First-principles data

Formula & Space group & System & Functional & Result \\
\hline
O$_{8}$Si$_{3}$Sn & P3, no. 143 & (0001) plane strained biaxially by +3% & GGA-PBEsol & calculated bandgap energy 3.34 eV \\
N$_{4}$TiW$_{2}$Zr & Cmmm, no. 65 & 2 GPa & r²SCAN & D(E) averaged from about 0.2 eV below to about 0.2 eV above E$_{F}$ 0.503 states/eV per atom \\